Computed values

- C6H6N2O2Te in P-1: r2SCAN+D3(BJ) electron effective mass m* 2.14 mₑ
- C4H12CuN2O6 in C2/c: vdW-DF-C09 largest atomic spin magnetic moment 0.564 μB
- MgZrIn in P4/nmm: PET-MAD-S 1.6 (machine-learned potential) cell volume per atom 22.6 Å3/atom
- purple plague (Al2Au), (111)-plane biaxial strain: +2%, cell clamped out of plane: GGA-PBEsol density of states N(E) averaged over approximately EF ± 0.2 eV 0.312 states/eV per atom, avg. Fermi velocity vF 10.74 10⁵ m/s, energy relative to the unstrained structure 10.78 meV atom⁻¹, mean biaxial stress (tension positive) 4.700 GPa
- NiRuMoW in Pmm2, under uniaxial strain of +1.6% in the [010] direction: DFT-LDA density of states N(E) averaged over approximately EF ± 0.2 eV 0.985 states/eV per atom, avg. Fermi velocity vF 3.463 10⁵ m/s
- γ-Nb4N3 in I4/mmm, under uniaxial strain of -1.5% in the [110] direction: PBEsol+DMFT maximum long-time d-shell magnetic moment in the paramagnetic phase 0.072 μB, maximum instantaneous local moment of a d shell 1.630 μB, quasiparticle mass enhancement 1.099
- CuAg2NiO4 in P2/m: r²SCAN density of states N(E) averaged over approximately EF ± 0.2 eV 0.283 states/eV per atom, spin polarisation in the vicinity of the Fermi level 6.82 %, largest atomic spin magnetic moment 0.864 μB
- AgZrHf in P4/mmm: PET-MAD-S 1.6 (machine-learned potential) formation energy -0.10 eV/atom
- LiGaS2 in P-4m2: RPA@r2SCAN (remark: doubtful: it includes the strain energy of another functional's geometry) total energy with respect to the I-42d-ordered phase 17.52 meV atom⁻¹
- AlNaSi in P4/nmm, ε_biax = +2% in the (001) plane: r²SCAN min. optical phonon freq. at Γ (imag. as negative) 112.8 cm⁻¹
- zinc-blende HgO: rev-vdW-DF2 mean nearest-neighbour distance 2.279 Å, a-axis length 5.264 Å, shortest Hg–X distance (X any atom) 2.279 Å
- HgI in I4/mmm, external pressure of 1 GPa: G0W0+BSE RI at 589 nm (incl. excitons) 3.437
- La2Ni2SnSiAs2 in P4mm, +1% biaxial strain in the (001) plane: HSE density of states N(E) averaged over approximately EF ± 0.2 eV 0.454 states/eV per atom, energy relative to the unstrained structure 2.076 meV atom⁻¹, mean biaxial stress (tension positive) 1.559 GPa
- AlIn6Sb7 in R3m, under uniaxial strain of +0.75% in the [1-100] direction: SevenNet-0 (machine-learned potential) energy relative to the unstrained structure 0.235 meV atom⁻¹, applied uniaxial stress (σ > 0 for tension) 0.283 GPa
- CdBe4Te5 in I-4m2: WC (remark: doubtful: it includes the strain energy of another functional's geometry) formation energy -0.33 eV/atom
- TiMo2Te6 in C2/m: rev-vdW-DF2 density of states N(E) averaged over approximately EF ± 0.2 eV 0.428 states/eV per atom
- C28H16N2 in C2/c, external pressure of 6 GPa: DFT-LDA theoretical lowest direct band-gap energy E_dir 1.434 eV
- FeAcSrO4 in I4mm, UUD spin structure: GGA-PBEsol theoretical band-gap energy 0.00 eV
- Ga2ZnPo4 in C2: PET-MAD-S 1.6 (machine-learned potential) cell volume per atom 33.0 Å3/atom
- AgAsF4 in P4/mmm: PET-MAD-S 1.6+D3(BJ) (machine-learned potential) min. optical phonon freq. at Γ (imag. as negative) -303.7 cm⁻¹
- Sr3Pt in P6322: optB88-vdW (remark: doubtful: it includes the strain energy of another functional's geometry) formation energy -0.60 eV/atom
- Fe2Co2Pd3 in R3m, +0.8% biaxial strain in the (0001) plane: EAM (force field) cell volume per atom 13.1 Å3/atom
- Tl2LaAcTe3Se in C2/m: GGA-PBEsol theoretical lowest direct band-gap energy E_dir 1.246 eV
- CoTi4O8 in C2/m: GGA-PBEsol min. optical phonon freq. at Γ (imag. as negative) 86.52 cm⁻¹